{"compound": "La3TiBi5", "space_group": "P63/mcm", "system": "r2SCAN structure", "method": "r²SCAN", "remark": "without dispersion, so weakly bound layers or chains may lie too far apart", "vF (Fermi-surface average) [×10⁵ m/s]": 6.71}
{"compound": "tetragonal Lu2Cu2In", "space_group": "No. 127", "system": "at the r2SCAN equilibrium geometry", "method": "HSE06", "vF (Fermi-surface average) [×10⁵ m/s]": 5.75}
{"compound": "CrB-type ScSi", "system": "r2SCAN-optimized geometry with lattice parameters c < a < b", "method": "PBEsol", "vF (Fermi-surface average) [×10⁵ m/s]": 4.51}
{"compound": "α-WC", "system": "at the r2SCAN equilibrium geometry", "method": "r²SCAN", "vF (Fermi-surface average) [×10⁵ m/s]": 5.62}
{"compound": "Heusler ScNi2Sn", "space_group": "Fm-3m", "system": "r2SCAN structure", "method": "LAK", "vF (Fermi-surface average) [×10⁵ m/s]": 4.13}
{"compound": "tetragonal MoGe2", "system": "at the r2SCAN equilibrium geometry", "method": "LAK", "vF (Fermi-surface average) [×10⁵ m/s]": 5.80}
{"compound": "cubic Laves phase TiCr2", "system": "at the r2SCAN equilibrium geometry", "method": "PBEsol", "vF (Fermi-surface average) [×10⁵ m/s]": 4.37}
{"compound": "BaMgGe", "space_group": "P4/nmm", "system": "r2SCAN structure", "method": "PBEsol", "vF (Fermi-surface average) [×10⁵ m/s]": 4.76}
{"compound": "orthorhombic WGe2", "space_group": "No. 62", "system": "at the r2SCAN equilibrium geometry, lattice constants ordered b < a < c", "method": "r2SCAN + SOC", "vF (Fermi-surface average) [×10⁵ m/s]": 3.43}
{"compound": "monoclinic ZrTe3", "space_group": "No. 11", "system": "at the r2SCAN equilibrium geometry, lattice constants ordered b < a < c", "method": "HSE06", "remark": "without dispersion, so weakly bound layers or chains may lie too far apart", "vF (Fermi-surface average) [×10⁵ m/s]": 5.04}
{"compound": "hexagonal LaRhIn", "space_group": "No. 189", "system": "at the r2SCAN equilibrium geometry", "method": "r²SCAN", "vF (Fermi-surface average) [×10⁵ m/s]": 3.73}
{"compound": "D0a TiCu3", "system": "DFT-r2SCAN optimised structure, a0 < c0 < b0", "method": "HSE06", "vF (Fermi-surface average) [×10⁵ m/s]": 4.19}
{"compound": "tetragonal LaPd2Si2", "space_group": "No. 139", "system": "at the r2SCAN equilibrium geometry", "method": "r2SCAN + SOC", "vF (Fermi-surface average) [×10⁵ m/s]": 6.70}
{"compound": "hexagonal BaPtSb", "space_group": "No. 187", "system": "at the r2SCAN equilibrium geometry", "method": "LAK", "remark": "without dispersion, so weakly bound layers or chains may lie too far apart", "vF (Fermi-surface average) [×10⁵ m/s]": 6.91}
{"compound": "cubic NiAsSe", "space_group": "No. 198", "system": "at the r2SCAN equilibrium geometry", "method": "r2SCAN + SOC", "vF (Fermi-surface average) [×10⁵ m/s]": 4.11}
{"compound": "tetragonal Pd5SnSi", "space_group": "No. 123", "system": "at the r2SCAN equilibrium geometry", "method": "HSE06", "vF (Fermi-surface average) [×10⁵ m/s]": 8.67}
{"compound": "orthorhombic Hf3P2", "space_group": "No. 62", "system": "crystal structure from r²SCAN, cell edges b, c, a in order of increasing length", "method": "r²SCAN", "vF (Fermi-surface average) [×10⁵ m/s]": 3.52}
{"compound": "bcc Nb", "system": "at the r2SCAN equilibrium geometry", "method": "HSE06", "vF (Fermi-surface average) [×10⁵ m/s]": 7.78}
{"compound": "cubic CuSe2", "space_group": "No. 205", "system": "at the r2SCAN equilibrium geometry", "method": "r2SCAN + SOC", "vF (Fermi-surface average) [×10⁵ m/s]": 4.37}
{"compound": "δ-Ga", "system": "at the r2SCAN equilibrium geometry", "method": "r²SCAN", "vF (Fermi-surface average) [×10⁵ m/s]": 10.2}
{"compound": "TiAl3-type TaPd3", "system": "at the r2SCAN equilibrium geometry", "method": "r2SCAN + SOC", "vF (Fermi-surface average) [×10⁵ m/s]": 6.22}
{"compound": "monoclinic Sc3RhC4", "space_group": "No. 12", "system": "r2SCAN-optimized geometry with lattice parameters c < a < b", "method": "LAK", "vF (Fermi-surface average) [×10⁵ m/s]": 3.66}
{"compound": "cubic LuB12", "space_group": "No. 225", "system": "at the r2SCAN equilibrium geometry", "method": "LAK", "vF (Fermi-surface average) [×10⁵ m/s]": 11.3}
{"compound": "moncheite (PtTe2)", "system": "at the r2SCAN equilibrium geometry", "method": "HSE06", "remark": "without dispersion, so weakly bound layers or chains may lie too far apart", "vF (Fermi-surface average) [×10⁵ m/s]": 6.43}
{"compound": "HfIr3B4", "space_group": "P63/m", "system": "r2SCAN structure", "method": "PBEsol", "vF (Fermi-surface average) [×10⁵ m/s]": 3.67}
{"compound": "cubic Ni2TaAl", "space_group": "No. 225", "system": "at the r2SCAN equilibrium geometry", "method": "PBEsol", "remark": "the lattice has imaginary phonons at 295 K in one or more functionals", "vF (Fermi-surface average) [×10⁵ m/s]": 4.08}
{"compound": "orthorhombic ZrAu4", "space_group": "No. 62", "system": "at the r2SCAN equilibrium geometry, lattice constants ordered b < a < c", "method": "HSE06", "vF (Fermi-surface average) [×10⁵ m/s]": 6.20}
{"compound": "cubic Sr2Rh", "space_group": "No. 225", "system": "at the r2SCAN equilibrium geometry", "method": "r²SCAN", "remark": "the lattice has imaginary phonons at 295 K in one or more functionals", "vF (Fermi-surface average) [×10⁵ m/s]": 3.66}
{"compound": "orthorhombic HfPtSi", "space_group": "No. 62", "system": "at the r2SCAN equilibrium geometry, lattice constants ordered b < a < c", "method": "LAK", "remark": "its Fermi surface is small, so slight doping could change this greatly", "vF (Fermi-surface average) [×10⁵ m/s]": 3.89}
{"compound": "L12 Pd3Pb", "system": "at the r2SCAN equilibrium geometry", "method": "LAK", "vF (Fermi-surface average) [×10⁵ m/s]": 5.19}
{"compound": "ZrBi", "space_group": "Cmcm", "system": "r2SCAN structure, axes a < b < c", "method": "PBEsol", "vF (Fermi-surface average) [×10⁵ m/s]": 2.63}
{"compound": "trigonal Nb2C", "space_group": "No. 164", "system": "at the r2SCAN equilibrium geometry", "method": "LAK", "remark": "the lattice has imaginary phonons at 295 K in one or more functionals", "vF (Fermi-surface average) [×10⁵ m/s]": 5.38}